Relaxed structures from a DFT study of interstitial H in amorphous In-W oxide (In:W = 14:1)

They can include metastable forms and reference structures, such as a clean host or a free molecule. Learned potentials proposed many of the starting structures, and made any amorphous part.

A periodic cell (HIn56O96W4, charge +1), relaxed in r2SCAN:
157
Lattice="12.6069 0 0 0 12.6069 0 0 0 12.6069" pbc="T T T"
O 1.175 9.645 0.122
In 6.647 3.149 0.24
O 4.476 3.845 0.238
In 2.249 11.459 0.165
O 8.283 1.774 0.477
O 12.027 4.787 0.478
In 1.439 5.332 0.581
O 5.396 1.383 0.666
O 11.83 7.917 0.746
In 10.578 6.279 0.794
O 8.857 8.745 0.852
In 10.861 12.594 0.88
O 11.077 2.106 1.02
O 9.396 4.364 1.043
O 8.95 11.672 1.041
O 1.709 3.123 1.064
In 7.002 12.593 1.072
In 4.973 5.679 1.342
O 6.856 6.603 1.274
In 2.681 8.363 1.274
O 5.872 10.766 1.311
O 2.818 0.385 1.507
In 3.647 2.247 1.546
O 12.551 11.602 1.492
O 2.95 6.221 1.712
In 6.752 8.675 1.656
In 12.337 9.573 1.969
O 2.726 10.399 2.016
O 6.382 4.048 2.08
In 12.502 3.095 2.268
In 9.244 2.276 2.44
In 8.121 5.332 2.432
O 4.737 8.463 2.422
O 0.762 4.964 2.815
O 10.118 6.497 2.834
O 0.97 8.045 2.838
In 1.436 12.224 2.923
O 10.384 0.432 3.015
O 7.622 0.686 2.987
In 4.501 10.702 3.026
In 8.983 11.419 3.11
O 10.534 9.962 3.229
O 7.746 9.53 3.34
O 0.685 1.528 3.474
O 3.656 3.047 3.495
O 4.779 5.576 3.577
In 12.184 6.486 3.615
In 2.692 5.017 3.691
O 10.908 3.098 3.797
In 9.404 8.223 3.8
O 8.223 3.683 3.858
O 7.583 6.73 3.999
O 0.566 10.539 3.976
In 5.87 3.792 4.115
In 4.556 7.57 4.324
O 2.99 12.576 4.278
In 11.449 1.224 4.649
O 2.595 6.88 4.73
In 1.668 8.891 4.686
O 3.592 9.618 4.722
O 5.632 11.453 4.696
O 11.391 8.095 4.816
In 7.152 0.584 4.995
In 2.526 1.95 4.995
In 11.48 10.283 5.14
O 8.585 11.437 5.237
O 5.859 2.185 5.347
O 11.922 5.494 5.405
In 7.047 9.976 5.379
In 9.618 3.621 5.496
O 2.199 4.189 5.646
O 5.971 8.163 5.632
O 9.254 1.521 5.676
O 6.241 5.182 5.842
O 8.591 8.279 5.838
W 7.531 6.564 5.868
In 3.512 11.48 5.939
O 11.3 12.185 5.97
O 0.578 1.815 6.055
O 8.957 5.537 6.094
In 0.26 3.936 6.544
In 11.727 7.179 6.733
O 1.217 8.159 6.652
O 1.448 11.075 6.689
O 3.436 1.058 6.767
In 2.304 6.311 6.756
O 6.979 0.257 7.079
O 10.906 3.438 7.136
O 11.687 9.485 7.097
In 9.37 12.532 7.094
In 0.386 0.124 7.246
O 4.199 6.827 7.207
In 5.503 1.805 7.4
O 6.925 9.89 7.54
H 10.849 9.873 7.549
O 7.01 6.994 7.626
O 3.855 10.282 7.586
In 5.292 5.169 7.746
O 0.553 5.778 7.714
In 5.202 8.652 7.834
O 4.206 3.425 8.001
O 9.634 10.471 7.986
O 10.184 7.349 8.063
In 8.55 8.614 8.051
O 7.04 3.183 8.239
In 0.956 9.646 8.152
In 2.655 2.11 8.537
O 11.402 0.621 8.561
O 0.892 3.253 8.603
In 6.779 11.65 8.834
O 1.779 0.175 9.004
In 11.276 2.759 9.039
O 5.012 0.465 9.065
O 8.668 5.104 9.239
O 8.638 12.57 9.205
In 3.575 11.459 9.289
O 5.83 4.966 9.723
In 0.746 5.315 9.749
O 2.863 6.103 9.684
O 2.349 8.898 9.682
O 5.427 10.351 9.693
W 7.612 3.828 9.838
In 10.297 6.393 9.844
O 4.936 7.774 9.784
O 12.448 10.571 9.77
In 10.181 10.968 9.913
O 12.324 7.161 10.04
O 8.087 7.818 10.036
O 11.311 4.595 10.199
In 12.523 0.063 10.329
O 9.231 2.767 10.366
O 3.361 2.33 10.62
W 3.295 7.688 10.691
O 6.663 2.343 10.81
In 3.936 4.451 10.849
O 12.098 2.187 10.917
O 8.346 10.319 10.883
In 6.48 6.691 11.02
In 8.513 0.837 11.111
O 10.533 9.223 11.137
In 4.99 0.991 11.16
O 1.785 4.402 11.311
In 12.585 8.602 11.443
O 3.817 11.748 11.393
O 10.525 12.477 11.364
O 6.695 12.284 11.523
O 7.377 4.741 11.559
In 1.444 2.357 11.728
O 9.524 6.858 11.737
W 8.788 8.727 11.662
O 4.541 6.315 11.834
In 5.538 10.348 11.752
O 1.134 0.333 11.901
In 10.672 3.453 12.032
O 1.931 7.163 11.963
O 6.739 8.604 12.079
O 3.86 8.902 12.056

A periodic cell (HIn56O96W4, charge +1), relaxed in HSE06:
157
Lattice="12.6069 0 0 0 12.6069 0 0 0 12.6069" pbc="T T T"
O 1.175 9.671 0.075
In 2.275 11.457 0.149
In 6.639 3.143 0.265
O 4.465 3.852 0.286
O 8.276 1.787 0.53
O 12.047 4.867 0.474
In 1.46 5.304 0.602
O 5.381 1.384 0.677
O 11.754 8.046 0.676
In 10.593 6.354 0.752
O 8.84 8.795 0.777
In 10.843 0.014 0.888
O 11.059 2.132 1.049
O 9.428 4.481 0.972
O 1.692 3.092 1.062
O 8.955 11.691 1.076
In 7.002 12.59 1.078
In 2.645 8.348 1.216
O 6.858 6.614 1.331
O 5.877 10.756 1.297
In 4.988 5.686 1.352
O 2.811 0.359 1.521
O 12.517 11.606 1.503
In 3.63 2.226 1.561
In 6.778 8.681 1.633
O 2.958 6.221 1.714
In 12.317 9.585 1.963
O 2.728 10.358 1.981
O 6.416 4.054 2.093
In 12.51 3.062 2.3
In 8.161 5.329 2.411
O 4.765 8.452 2.42
In 9.229 2.231 2.502
O 0.771 4.929 2.839
O 10.152 6.542 2.807
O 0.918 8.006 2.792
In 1.424 12.215 2.916
O 10.37 0.437 3.033
O 7.591 0.654 3.006
In 4.495 10.613 2.99
In 9 11.41 3.129
O 7.777 9.496 3.331
O 10.547 9.968 3.295
O 0.657 1.49 3.497
O 3.613 3.013 3.506
O 4.775 5.537 3.579
In 12.168 6.438 3.625
In 2.697 4.981 3.702
O 10.926 3.096 3.801
In 9.435 8.218 3.837
O 8.272 3.685 3.854
O 7.632 6.678 4.027
O 0.596 10.503 3.957
In 5.92 3.795 4.117
In 4.562 7.538 4.292
O 2.944 12.562 4.306
In 1.662 8.822 4.619
In 11.43 1.213 4.684
O 2.609 6.858 4.704
O 3.561 9.585 4.704
O 5.595 11.366 4.661
O 11.421 8.075 4.833
In 6.954 0.457 4.94
In 2.518 1.925 5.02
In 11.556 10.263 5.168
O 8.5 11.456 5.217
O 5.862 2.177 5.324
O 11.906 5.476 5.425
In 7.048 9.911 5.353
In 9.685 3.635 5.512
O 5.967 8.117 5.601
O 9.42 1.546 5.705
O 2.189 4.214 5.667
O 8.588 8.256 5.84
O 6.224 5.169 5.862
W 7.521 6.53 5.876
In 3.43 11.424 5.923
O 11.307 12.15 5.984
O 0.585 1.821 6.078
O 8.921 5.495 6.135
In 0.28 3.941 6.583
O 1.21 8.166 6.611
In 2.295 6.326 6.728
In 11.729 7.163 6.74
O 1.407 11.082 6.712
O 3.448 1.054 6.773
O 6.978 0.268 7.041
In 9.318 12.524 7.025
O 11.684 9.464 7.125
O 10.938 3.493 7.196
O 4.174 6.845 7.225
In 0.38 0.142 7.271
In 5.528 1.827 7.391
O 6.907 9.876 7.512
O 7.006 7.001 7.611
H 10.856 9.864 7.557
O 3.84 10.299 7.594
O 0.576 5.798 7.729
In 5.252 5.192 7.758
In 5.185 8.665 7.839
O 4.227 3.421 7.945
In 8.551 8.611 8.035
O 9.611 10.485 7.966
O 10.184 7.339 8.062
In 0.96 9.634 8.146
O 7.068 3.147 8.301
In 2.682 2.128 8.532
O 11.453 0.638 8.611
O 0.927 3.267 8.628
In 6.791 11.654 8.797
O 1.811 0.195 9.003
O 5.057 0.492 9.065
In 11.309 2.767 9.071
O 8.626 12.596 9.186
O 8.66 5.112 9.287
In 3.606 11.524 9.267
O 5.819 4.958 9.711
O 2.885 6.081 9.719
O 2.319 8.835 9.661
O 5.437 10.391 9.676
In 0.765 5.335 9.77
In 10.33 6.389 9.835
O 4.915 7.787 9.775
O 12.464 10.575 9.771
W 7.61 3.842 9.871
In 10.149 11.023 9.88
O 8.033 7.845 10.01
O 12.338 7.164 10.073
O 11.335 4.602 10.209
In 12.534 0.055 10.353
O 9.224 2.795 10.418
O 3.388 2.351 10.619
W 3.283 7.684 10.69
O 6.674 2.349 10.854
In 3.944 4.461 10.901
O 8.319 10.342 10.854
O 12.102 2.199 10.955
In 6.46 6.7 10.982
O 10.487 9.243 11.016
In 8.503 0.867 11.113
In 5.011 1 11.165
O 1.794 4.402 11.33
In 12.535 8.696 11.39
O 3.837 11.761 11.378
O 10.51 12.489 11.367
O 7.318 4.75 11.573
W 8.762 8.749 11.601
O 6.709 12.305 11.55
In 1.455 2.362 11.713
O 9.532 6.91 11.686
In 5.547 10.352 11.731
O 4.56 6.32 11.84
O 1.171 0.338 11.886
O 1.961 7.158 11.978
O 3.858 8.91 12.025
In 10.699 3.497 12.065
O 6.726 8.598 12.059

A periodic cell (In56O96W4), relaxed in r2SCAN:
156
Lattice="12.6069 0 0 0 12.6069 0 0 0 12.6069" pbc="T T T"
O 1.16 9.678 0.095
In 6.619 3.151 0.234
O 4.447 3.862 0.243
In 2.237 11.472 0.17
O 8.267 1.788 0.469
O 12.006 4.879 0.456
In 1.423 5.346 0.577
O 5.365 1.395 0.662
In 10.548 6.369 0.74
O 11.729 8.058 0.673
O 8.841 8.818 0.764
In 10.852 0.009 0.868
O 11.068 2.132 1.011
O 9.392 4.394 1.017
O 1.685 3.127 1.054
O 8.939 11.699 1.051
In 6.98 12.605 1.079
O 6.852 6.624 1.249
In 2.628 8.365 1.241
In 4.965 5.701 1.323
O 5.844 10.78 1.305
O 2.821 0.359 1.548
In 3.618 2.241 1.539
O 12.517 11.601 1.517
In 6.755 8.695 1.622
O 2.933 6.22 1.707
In 12.284 9.583 2.016
O 2.68 10.384 2.025
O 6.387 4.064 2.064
In 12.502 3.067 2.277
In 9.228 2.293 2.437
In 8.122 5.354 2.406
O 4.727 8.461 2.383
O 0.747 4.939 2.82
O 10.107 6.521 2.788
O 0.923 8.012 2.791
In 1.406 12.19 2.949
O 10.367 0.463 2.998
O 7.593 0.73 2.972
In 4.47 10.685 3.003
In 8.994 11.433 3.116
O 7.74 9.535 3.309
O 10.527 9.988 3.329
O 0.67 1.506 3.486
O 3.632 3.033 3.489
O 4.776 5.566 3.547
In 12.139 6.421 3.629
In 2.689 4.997 3.672
O 10.915 3.103 3.781
O 8.236 3.709 3.841
In 9.406 8.233 3.798
O 7.588 6.738 3.977
O 0.526 10.51 4.021
In 5.888 3.798 4.095
In 4.545 7.564 4.28
O 2.954 12.563 4.299
In 1.642 8.842 4.649
In 11.421 1.215 4.658
O 2.597 6.851 4.694
O 3.565 9.598 4.694
O 5.598 11.444 4.661
O 11.399 8.042 4.787
In 7.067 0.565 4.955
In 2.507 1.942 5.004
O 8.511 11.479 5.197
O 5.827 2.197 5.336
In 7.021 9.972 5.346
In 11.484 10.22 5.311
O 11.83 5.441 5.427
In 9.659 3.66 5.478
O 9.273 1.556 5.643
O 2.176 4.187 5.639
O 5.957 8.149 5.59
O 6.229 5.181 5.805
O 8.583 8.294 5.803
W 7.513 6.57 5.853
In 3.46 11.443 5.935
O 11.28 12.193 5.986
O 0.564 1.815 6.07
O 8.926 5.531 6.08
In 0.244 3.932 6.564
O 1.304 8.143 6.624
In 2.324 6.292 6.74
In 11.721 7.202 6.749
O 1.423 11.078 6.741
O 3.418 1.055 6.77
O 6.95 0.267 7.046
In 9.315 12.576 7.05
O 10.892 3.415 7.161
O 4.219 6.791 7.206
O 11.636 9.341 7.174
In 0.361 0.129 7.271
In 5.49 1.805 7.4
O 6.897 9.863 7.498
O 7.004 6.999 7.596
O 3.889 10.283 7.569
In 5.327 5.136 7.729
O 0.555 5.784 7.696
In 5.21 8.625 7.812
O 9.435 10.622 7.949
O 4.189 3.427 7.981
O 10.093 7.222 8.012
In 8.648 8.681 7.968
In 0.854 9.595 8.135
O 7.011 3.231 8.232
In 2.646 2.114 8.534
O 11.404 0.608 8.611
O 0.883 3.261 8.622
In 6.822 11.627 8.795
O 1.773 0.193 9.031
O 5.004 0.472 9.055
In 11.251 2.76 9.063
O 8.587 0.095 9.195
O 8.633 5.136 9.281
In 3.573 11.459 9.26
O 5.803 4.99 9.726
In 0.731 5.344 9.741
O 2.84 6.127 9.684
O 2.319 8.918 9.665
O 5.441 10.384 9.687
In 10.294 6.431 9.849
O 4.905 7.803 9.776
O 12.464 10.586 9.828
In 10.223 11.008 9.786
W 7.597 3.837 9.852
O 12.327 7.197 10.022
O 8.012 7.91 9.982
O 11.301 4.62 10.195
In 12.533 0.076 10.369
O 9.21 2.791 10.383
O 3.351 2.354 10.616
W 3.267 7.718 10.678
O 6.625 2.366 10.807
In 3.927 4.479 10.848
O 12.074 2.21 10.937
O 10.471 9.173 10.914
O 8.359 10.434 10.886
In 6.469 6.716 11.002
In 8.51 0.825 11.127
In 4.977 0.999 11.14
O 1.773 4.429 11.306
In 12.536 8.709 11.385
O 3.784 11.767 11.374
O 10.524 12.451 11.353
O 7.34 4.753 11.566
W 8.735 8.803 11.572
O 6.668 12.306 11.552
In 1.433 2.391 11.703
O 9.446 6.883 11.698
In 5.502 10.379 11.745
O 4.532 6.341 11.831
O 1.112 0.377 11.96
In 10.659 3.507 12.042
O 1.917 7.186 11.966
O 6.701 8.637 12.047
O 3.832 8.933 12.042

A periodic cell (HIn56O96W4, charge -1), relaxed in r2SCAN:
157
Lattice="12.6069 0 0 0 12.6069 0 0 0 12.6069" pbc="T T T"
In 2.101 11.472 0.063
In 6.554 3.091 0.241
O 4.443 3.834 0.192
O 1.109 9.543 0.16
O 8.212 1.783 0.486
O 11.998 4.721 0.459
In 1.414 5.339 0.489
O 5.324 1.346 0.616
O 9.295 4.47 0.844
In 10.477 6.233 0.789
In 10.902 12.533 0.842
O 1.698 3.129 0.921
O 8.937 8.202 0.914
O 11.013 2.088 0.991
O 8.942 11.702 1.035
O 6.682 6.513 1.129
In 6.967 12.59 1.077
O 12.035 7.551 1.264
In 2.733 8.427 1.344
O 5.834 10.803 1.344
O 2.735 0.403 1.386
In 4.832 5.59 1.393
In 3.593 2.238 1.489
O 12.602 11.581 1.512
O 2.879 6.295 1.641
In 6.714 8.604 1.692
In 12.398 9.562 1.996
O 2.749 10.485 1.962
O 6.312 4.024 2.102
In 12.529 3.08 2.172
In 9.273 2.162 2.428
In 8.054 5.292 2.399
O 4.735 8.482 2.51
O 0.848 4.942 2.709
O 10.02 6.321 2.865
O 1.214 8.21 2.916
In 1.497 12.197 2.908
O 10.471 0.38 3.023
O 7.655 0.678 2.991
In 4.514 10.742 3.033
O 10.573 9.973 3.133
In 9 11.42 3.074
O 7.787 9.526 3.244
In 12.275 6.572 3.325
O 0.783 1.538 3.419
O 3.706 3.039 3.413
O 4.684 5.605 3.587
In 9.45 8.185 3.575
O 10.997 3.031 3.723
O 8.291 3.604 3.737
In 2.637 5.058 3.799
O 7.445 6.748 3.877
In 5.784 3.787 4.124
O 0.609 10.669 4.187
O 3.088 12.53 4.24
In 4.564 7.585 4.439
In 11.592 1.194 4.643
O 11.508 8.116 4.596
O 5.735 11.495 4.67
In 1.702 8.966 4.784
O 3.634 9.668 4.754
In 2.548 1.909 4.929
In 7.298 0.638 5.029
O 2.625 6.887 4.957
O 12.103 5.51 5.132
In 11.379 10.289 5.121
O 8.694 11.424 5.175
In 9.725 3.661 5.329
In 7.132 10.011 5.334
O 5.921 2.189 5.364
O 2.269 3.952 5.537
O 6.093 8.223 5.607
O 8.715 8.289 5.625
O 9.332 1.56 5.662
O 6.264 5.216 5.76
O 8.965 5.536 5.817
W 7.587 6.634 5.788
In 3.735 11.535 5.936
O 11.453 12.185 6.004
O 0.635 1.732 6.074
In 0.376 4.014 6.402
In 11.804 7.127 6.475
O 3.477 1.07 6.731
O 1.202 8.357 6.727
O 10.991 3.631 6.968
O 11.394 9.383 7.006
O 7.102 0.361 7.112
In 2.45 6.718 7.129
In 9.55 0.163 7.23
O 4.437 6.952 7.211
In 0.447 0.054 7.352
In 5.499 1.812 7.415
O 4.613 10.496 7.434
O 0.629 5.876 7.54
O 7.372 9.844 7.528
O 1.848 11.051 7.473
O 7.133 6.942 7.56
In 9.358 8.996 7.618
In 5.431 5.181 7.71
O 10.144 7.033 7.652
H 9.722 10.996 7.718
O 4.223 3.487 7.983
In 5.615 8.634 7.965
O 6.987 3.251 8.228
O 11.257 0.95 8.428
In 2.603 2.242 8.418
In 0.506 9.461 8.402
O 0.902 3.473 8.505
In 6.716 11.592 8.668
In 11.34 3.051 8.908
O 4.968 0.363 8.998
O 1.542 0.59 9.1
In 3.483 11.222 9.103
O 8.626 5.113 9.258
O 8.615 12.364 9.313
O 2.782 6.3 9.426
O 12.154 10.966 9.52
In 0.736 5.547 9.634
In 10.156 6.615 9.618
O 12.575 7.726 9.634
O 9.787 8.914 9.672
O 2.569 9.137 9.661
O 5.558 10.225 9.697
O 5.796 4.995 9.752
W 7.556 3.866 9.861
O 4.973 7.736 9.873
O 11.344 4.894 10.029
In 10.114 10.926 10.14
In 12.3 0.335 10.264
O 9.196 2.826 10.377
O 3.373 2.348 10.556
O 6.634 2.28 10.749
O 8.235 7.316 10.724
W 3.293 7.767 10.665
O 12.07 2.423 10.828
In 3.924 4.448 10.765
In 4.913 0.905 11.069
In 8.413 0.878 11.086
O 1.788 4.476 11.163
O 3.693 11.661 11.237
O 8.329 10.303 11.264
O 10.435 0.052 11.378
In 6.392 6.669 11.408
O 6.616 12.273 11.548
In 1.454 2.381 11.583
O 7.295 4.657 11.599
O 10.55 7.198 11.582
In 12.394 8.373 11.636
O 1.792 7.154 11.743
W 8.979 8.715 11.741
O 4.348 6.282 11.813
In 5.558 10.358 11.757
O 0.912 0.385 11.904
In 10.611 3.467 11.996
O 10.708 9.684 11.992
O 3.835 8.879 12.104
O 6.74 8.682 12.211

A periodic cell (HIn56O96W4, charge -1), relaxed in HSE06:
157
Lattice="12.6069 0 0 0 12.6069 0 0 0 12.6069" pbc="T T T"
In 2.092 11.486 0.032
O 1.108 9.568 0.118
In 6.525 3.081 0.299
O 4.415 3.834 0.276
O 11.986 4.729 0.446
O 8.186 1.787 0.548
In 1.401 5.331 0.479
O 5.301 1.338 0.641
In 10.489 6.276 0.745
O 9.276 4.574 0.756
O 1.671 3.116 0.899
O 8.974 8.169 0.852
In 10.905 12.543 0.86
O 10.993 2.097 1.042
O 8.952 11.732 1.05
In 6.951 12.588 1.098
O 6.677 6.513 1.162
O 12.06 7.56 1.211
In 2.706 8.426 1.304
O 5.852 10.787 1.347
O 2.714 0.389 1.36
In 4.827 5.603 1.425
In 3.557 2.219 1.5
O 12.594 11.577 1.515
O 2.862 6.309 1.622
In 6.721 8.59 1.683
In 12.363 9.56 1.925
O 2.754 10.473 1.933
In 12.542 3.078 2.189
O 6.327 4.035 2.159
In 8.094 5.258 2.392
In 9.279 2.076 2.474
O 4.743 8.471 2.501
O 0.836 4.959 2.695
O 10.058 6.349 2.836
O 1.18 8.258 2.895
In 1.529 12.165 2.896
O 7.663 0.616 3.012
In 4.519 10.694 2.996
O 10.486 0.354 3.063
O 10.591 9.956 3.119
In 9.008 11.377 3.06
O 7.818 9.456 3.225
In 12.273 6.604 3.309
O 0.828 1.511 3.395
O 3.695 3.022 3.411
O 4.632 5.606 3.594
In 9.476 8.163 3.621
O 8.417 3.575 3.682
O 11.09 2.99 3.798
In 2.599 5.085 3.806
O 7.48 6.644 3.909
In 5.696 3.779 4.138
O 0.616 10.735 4.241
O 3.131 12.52 4.212
In 4.543 7.6 4.426
In 11.695 1.162 4.632
O 11.501 8.14 4.602
O 5.763 11.43 4.634
In 1.694 9.016 4.745
O 3.631 9.677 4.728
In 2.561 1.88 4.926
In 7.34 0.616 5.04
O 2.612 6.926 4.956
O 12.154 5.578 5.123
In 11.368 10.33 5.111
O 8.717 11.348 5.137
O 5.96 2.172 5.333
In 9.742 3.608 5.34
In 7.154 9.957 5.319
O 2.25 3.926 5.482
O 6.105 8.179 5.557
O 8.704 8.216 5.639
O 9.255 1.553 5.724
O 6.199 5.194 5.782
W 7.563 6.571 5.798
O 8.896 5.436 5.899
In 3.904 11.561 5.872
O 11.47 12.218 6.029
O 0.688 1.712 6.074
In 0.403 4.077 6.373
In 11.811 7.167 6.471
O 3.5 1.013 6.712
O 1.16 8.457 6.688
O 11.053 3.619 6.931
O 11.335 9.427 6.99
O 7.019 0.277 7.071
In 2.427 6.875 7.133
O 4.409 7.007 7.229
In 9.596 0.203 7.27
In 0.456 0.096 7.393
In 5.507 1.771 7.381
O 4.567 10.435 7.41
O 0.662 5.949 7.518
O 7.368 9.824 7.515
O 7.096 6.926 7.551
In 9.341 8.98 7.613
In 5.321 5.211 7.704
O 10.17 7.045 7.663
O 1.787 11.08 7.696
H 9.665 11.052 7.703
O 4.237 3.44 7.816
In 5.633 8.628 7.997
O 7.027 3.061 8.32
O 11.235 1.022 8.442
In 2.626 2.284 8.396
In 0.427 9.54 8.389
O 0.954 3.558 8.465
In 6.74 11.585 8.673
In 11.444 3.102 8.881
O 4.969 0.333 9.008
O 1.44 0.781 9.12
In 3.525 11.175 9.097
O 8.552 5.068 9.271
O 8.586 12.399 9.348
O 2.807 6.316 9.431
O 12.067 11.042 9.51
In 0.772 5.596 9.605
In 10.068 6.556 9.6
O 0.066 7.829 9.607
O 5.728 4.873 9.694
O 9.758 8.944 9.656
O 2.69 9.112 9.682
O 5.585 10.218 9.687
W 7.492 3.822 9.887
O 11.388 4.948 9.933
O 5.032 7.69 9.903
In 10.072 10.955 10.157
In 12.242 0.382 10.281
O 9.127 2.855 10.5
O 3.392 2.368 10.555
O 8.238 7.307 10.714
W 3.339 7.748 10.672
O 6.597 2.26 10.834
O 12.044 2.473 10.841
In 3.94 4.434 10.86
In 4.907 0.886 11.072
In 8.385 0.894 11.133
O 1.795 4.488 11.154
O 3.693 11.646 11.225
O 8.337 10.3 11.29
O 10.409 0.077 11.411
In 1.447 2.39 11.546
In 6.418 6.673 11.464
O 10.576 7.208 11.511
O 7.158 4.646 11.614
In 12.408 8.389 11.591
O 6.603 12.261 11.585
O 1.829 7.161 11.742
W 9.002 8.71 11.709
O 4.385 6.262 11.835
In 5.572 10.343 11.753
O 0.903 0.4 11.878
In 10.579 3.455 12.043
O 10.717 9.675 11.97
O 3.876 8.854 12.119
O 6.768 8.682 12.216

A periodic cell (In56O96W4), relaxed in r2SCAN:
156
Lattice="12.6069 0 0 0 12.6069 0 0 0 12.6069" pbc="T T T"
O 1.161 9.529 0.059
In 2.116 11.475 0.067
O 4.42 3.81 0.235
In 6.538 3.087 0.275
O 8.213 1.793 0.511
O 11.946 4.529 0.494
In 1.234 5.486 0.53
O 5.313 1.317 0.588
O 9.232 4.554 0.768
In 10.574 6.174 0.757
O 12.372 7.278 0.89
O 8.957 8.083 0.95
In 10.893 12.518 0.881
O 1.707 3.162 1
O 8.935 11.709 1.024
In 6.968 12.581 1.045
O 10.967 2.026 1.071
O 6.6 6.511 1.167
O 5.792 10.813 1.32
O 2.746 0.345 1.438
In 4.74 5.588 1.411
In 2.617 8.464 1.385
In 3.569 2.2 1.503
O 12.588 11.516 1.48
O 2.793 6.38 1.614
In 12.116 9.467 1.608
In 6.614 8.584 1.731
O 2.674 10.466 2.009
In 12.531 3.072 2.19
O 6.265 4.022 2.153
In 8.032 5.263 2.353
In 9.265 2.075 2.513
O 4.646 8.534 2.559
O 0.775 4.995 2.766
O 10.203 6.37 2.822
O 0.902 8.355 2.91
In 1.429 12.11 2.94
O 7.653 0.582 3.004
In 4.46 10.776 3.03
In 8.986 11.318 3.03
O 10.466 0.278 3.073
O 10.56 9.835 3.06
O 7.763 9.48 3.219
O 0.797 1.487 3.412
O 3.681 3.032 3.423
In 12.251 6.594 3.484
O 4.573 5.654 3.606
In 9.399 8.105 3.638
O 11.042 2.948 3.736
O 8.392 3.632 3.69
In 2.566 5.048 3.829
O 7.571 6.661 3.884
In 5.666 3.821 4.152
O 3.128 12.468 4.195
In 4.367 7.652 4.512
O 0.454 10.941 4.513
In 11.627 1.132 4.632
O 5.743 11.429 4.694
O 11.417 8.129 4.8
In 1.444 9.116 4.784
O 3.456 9.668 4.804
In 2.547 1.851 4.902
O 2.392 6.931 4.939
In 7.327 0.673 5.023
O 11.803 5.334 5.18
In 11.101 10.386 5.177
O 8.875 11.23 5.16
O 5.894 2.172 5.313
In 9.845 3.785 5.282
In 7.168 9.952 5.298
O 2.19 3.89 5.503
O 6.073 8.183 5.469
O 9.223 1.647 5.628
O 8.66 8.213 5.67
O 6.075 5.26 5.822
W 7.456 6.587 5.825
In 3.813 11.517 5.915
O 8.787 5.44 6.001
O 0.66 1.673 6.07
O 11.254 12.313 6.136
In 0.352 3.911 6.446
In 11.706 6.968 6.526
O 3.467 1 6.716
O 0.884 8.376 6.7
O 10.979 3.457 7.016
O 7.13 0.346 7.083
In 2.313 6.915 7.149
O 4.314 7.167 7.096
O 11.011 9.798 7.203
In 0.408 0.033 7.319
In 9.547 0.435 7.297
In 5.483 1.812 7.358
O 0.623 5.803 7.488
O 7.368 9.908 7.456
O 1.648 10.957 7.505
O 7.062 7.054 7.579
O 4.527 10.577 7.577
O 10.11 7.024 7.729
In 9.187 8.882 7.712
O 4.185 3.463 7.816
In 5.079 5.339 7.752
In 5.593 8.712 8.057
O 7.033 3.044 8.249
In 2.623 2.223 8.435
In 0.227 9.513 8.354
O 11.318 0.925 8.521
O 0.906 3.408 8.555
In 6.682 11.616 8.643
O 4.968 0.396 8.99
In 11.308 3.055 9.003
O 1.64 0.477 9.079
In 3.207 11.386 9.064
O 8.585 5.04 9.232
O 8.763 12.217 9.163
O 2.875 6.18 9.32
O 12.586 7.711 9.513
In 0.801 5.516 9.6
O 2.684 9.104 9.605
O 5.732 4.867 9.658
In 10.084 6.505 9.665
O 9.798 8.926 9.749
O 5.863 10.093 9.718
W 7.454 3.827 9.816
O 5.035 7.614 9.848
O 12.225 10.871 9.833
O 11.407 4.92 10.009
In 12.353 0.327 10.311
In 10.173 10.884 10.3
O 9.201 2.788 10.37
O 3.347 2.38 10.555
O 8.195 7.303 10.707
W 3.343 7.79 10.658
O 6.665 2.239 10.776
In 3.869 4.467 10.838
O 12.04 2.404 10.897
In 8.428 0.853 11.036
In 4.909 0.906 11.054
O 3.714 11.628 11.185
O 1.74 4.532 11.251
O 10.428 0.07 11.405
O 8.449 10.288 11.43
In 6.387 6.654 11.458
O 1.824 7.146 11.544
In 12.449 8.344 11.479
O 6.663 12.262 11.483
O 7.182 4.633 11.578
O 10.51 7.198 11.56
In 1.414 2.47 11.658
In 5.588 10.344 11.726
O 4.358 6.265 11.84
W 8.969 8.626 11.806
O 0.993 0.437 11.91
In 10.488 3.332 12.081
O 3.878 8.859 12.088
O 10.826 9.596 12.244
O 6.797 8.673 12.255
